Calculated properties

Calculations on AgH2OCl in Pmma (+2% biaxial strain in (001), no Poisson relaxation) with PET-MAD-S 1.6 (machine-learned potential) yield an E_strain of 2.266 meV per atom and a ⟨σ_∥⟩ (tension positive) of 1.228 GPa.
With PBEsol, we obtain for SiSn in P63mc ((0001)-plane biaxial strain: +3%) an E_strain of 19.41 meV per atom and a ⟨σ_∥⟩ (tension positive) of 3.789 GPa.
With PBE0, we obtain for RbMg4Sb3 in P4/mmm (-0.5% uniaxial strain parallel to [001]) an E_strain of 0.083 meV per atom and a σ_uniaxial (tensile > 0) of -0.157 GPa.
With PBEsol, we obtain for Fe7Ni in Cmmm ((001)-plane biaxial strain: +1.2%) (remark: doubtful) an E_strain of 3.360 meV per atom.
Calculations on Co3Pt2 in P-3m1 (+0.75% biaxial strain in the (0001) plane) with MACE-MPA-0 (machine-learned potential) yield an E_strain of 1.960 meV per atom and a ⟨σ_∥⟩ (tension positive) of 3.103 GPa.
Calculations on Ge3SnSe2Te2 in P4mm (+1.6% [110] uniaxial strain, lateral dimensions fixed) with PET-OMat-S (machine-learned potential) yield an E_strain of 2.281 meV per atom and a σ_uniaxial (tensile > 0) of 1.672 GPa.
Calculations on Cr6GaGe in Pm-3 ((001)-plane biaxial strain: +1.2%) with MACE-MPA-0 (machine-learned potential) yield an E_strain of 4.746 meV per atom and a ⟨σ_∥⟩ (tension positive) of 5.145 GPa.
Calculations on Cs2AgCuBr6 in I4/mmm (+3% biaxial strain in (001), no Poisson relaxation) with r2SCAN yield an E_strain of 7.605 meV per atom and a ⟨σ_∥⟩ (tension positive) of 1.164 GPa.